Simulation summary

compound	symmetry	case	theory	remark	surface energy γ [J/m²]
tetragonal Sr₂FeMoO₆	#87	(100) slab, film 11.0 angstroms in thickness	r2SCAN	doubtful	1.19
Y3RuAu2	P4/mmm	(101) surface, 9.9 Å film	PBEsol	-	1.49
Fr2SnI4	I4/mmm	(100) surface, 12.3 Å film	PBEsol	-	0.05
GdOs₂Si₂	#139	(100) slab, film 6.2 angstroms in thickness	PBEsol	-	2.58
Y5Ag	P4/mmm	(110) surface, 10.0 Å film	HISS	doubtful: it includes the strain energy of another functional's geometry	0.93
BaRh2In	P63/mmc	(10-10) surface, 12.0 Å film	r2SCAN+D3(BJ)-ATM	-	1.37
Ca₂W₂N₅	#12	(001) slab, film 5.7 angstroms in thickness	r2SCAN	-	0.94
HfCu₂Si₂	#139	(100) slab, film 3.7 angstroms in thickness	r2SCAN	-	1.90
AgCu6	Immm	(010) surface, 3.5 Å film	EAM (force field)	-	1.32
SrCO3	P21/m	(010) surface, 7.6 Å film	LDA	doubtful: it includes the strain energy of another functional's geometry	0.94
LaGaAl₃	#107	(100) slab, film 4.3 angstroms in thickness	LDA	doubtful: it includes the strain energy of another functional's geometry	1.19
Ti₂PdN	#166	(112̄0) slab, film 8.8 angstroms in thickness	PBEsol	-	2.24
SrTeO4	P2/c	(010) surface, 12.1 Å film	BEEF-vdW	-	0.47
Nb₄SiBi₂	#140	(101) slab, film 11.1 angstroms in thickness	HSE12s	doubtful: it includes the strain energy of another functional's geometry	1.72
Sc5Bi4Se	I4/mmm	(001) surface, 14.6 Å film	MACE-MPA-0 (machine-learned potential)	-	0.52
Sr₂PdAl	#160	(112̄0) slab, film 8.7 angstroms in thickness	HSE06	doubtful: it includes the strain energy of another functional's geometry	0.61